Computed values

## Ti replacing Al at the coincidence heterointerface of Al3Sc(111) and the N-terminated (0001) face of WC-prototype TaN, one solute atom per 0.87 nm², with TaN strained -1.6% and -1.6% to fit a 1:4 surface-cell match at 0° rotation
RPBE results
remark: not checked against measurements; an idealized interface, with no sites tried inside the TaN; a lower, rearranged form isn't counted
ΔE_seg for the lowest-energy segregation site, bulk Al3Sc substitutional reference (negative = attractive): -1.23 eV

## Sc-site Ta at the [001] symmetric tilt Σ5 (310) boundary in the L1₂ intermetallic Al3Sc, one solute per 1.06 nm² of GB, occupying the Sc site that is most compressed
DFT (r2SCAN) results
remark: not checked against measurements
energy of the segregated solute minus that of the solute on a substitutional site in bulk Al3Sc: -0.05 eV

## W substituting for Sc at the coincidence interface of Al3Sc(111) with Ru(0001), substituting on the most compressed Sc site, one solute atom per 0.87 nm², matched at 3:13 surface cells, rotated by 16.1°, Ru strained by 2.7% and 2.7%
DFT (r2SCAN) results
remark: not checked against measurements; an idealized interface, with no sites tried inside the Ru
energy of the segregated solute minus that of the solute on a substitutional site in bulk Al3Sc: -1.05 eV

## W substituting for Sc at the Al3Sc(111)/N-terminated TiN(111) coincidence interface, most compressed Sc site substituted (one solute per 0.87 nm²), 1:4 commensurate cells, misorientation 0°, TiN strains -3.4% and -3.4%
DFT (r2SCAN) results
remark: not checked against measurements; an idealized interface, with no sites tried inside the TiN
energy of the segregated solute minus that of the solute on a substitutional site in bulk Al3Sc: 0.38 eV